| Compound | Symmetry | Case | Method | Result |
|---|---|---|---|---|
| 1T-NbS2 | P-3m1 | Cu substituting for Nb, 1 in 9 | r2SCAN+D3(BJ) | lattice constant a 3.424 Å; lattice constant c 5.810 Å; mean distance from the doped site to its 6 nearest neighbours 2.516 Å; change in volume per atom 1.524 % |
| strontium peroxide | Cmcm, #63 | Sr-site Bi (BiSr), 1 in 12 | PBEsol+SOC | net spin moment of the cell 0.995 μB; largest spin moment on one atom 0.260 μB; largest orbital moment on one atom, in size 0.009 μB |